Simulation summary

r²SCAN gives rhombohedral Al2CoFe4 (space group R-3m, rhombohedral) (pH: 0) a potential at which H adsorbs in r2SCAN of 0.64 V, an electrosorption valency of H in r2SCAN of 1, a potential at which OH adsorbs in r2SCAN of -0.86 V and an electrosorption valency of OH in r2SCAN of -1.3.